DFT results

| formula | space group | system | theory | remark | equilibrium activation energy of diffusion by Ru vacancies, from its most stable site (Ru-rich) [eV] | equilibrium activation energy of diffusion by Ru vacancies, from its most stable site (Ti-rich) [eV] |
|---|---|---|---|---|---|---|
| RuTi | Pm-3m | solute Pd atoms, chemical potentials bounded by the elemental phases or spontaneous vacancy formation, competing compounds not considered | PBEsol on r2SCAN geometries | the same calculation in r2SCAN missed its lab check; this route is in doubt | 6.72 | 5.12 |